First-principles data

SCAN+rVV10 gives gallium orthoniobate (F-43m, #216) a theoretical band gap of 5.45 eV.
vdW-DF-cx gives ZnY2O4 (Cmcm) a theoretical band gap of 2.96 eV.
HSE06 predicts that Sc2InGaN4 (P2/m) has a theoretical band gap of 2.80 eV.
r2SCAN+D4 predicts that lunar caustic (R-3c, #167) ([0001], [11-20] shear strain component = +4.5%) has a theoretical band gap of 2.04 eV.